Crystal  Symmetry  Case  Functional  Remark  Result
Cs2KCo3Se6  C2/m  -1.2% biaxial strain in the (100) plane  PBEsol  without LO-TO splitting  highest optical phonon frequency at Γ 271 cm⁻¹
TiPtSi  F-43m  -  PBEsol  without LO-TO splitting  highest optical phonon frequency at Γ 295 cm⁻¹
Ta3Ga  P4/mmm  -  r²SCAN+SOC  -  volume 17.1 Å^3/atom
NiAg2In  I4/mmm  fixed AuAg2In cell  r2SCAN  without LO-TO splitting  highest optical phonon frequency at Γ 129 cm⁻¹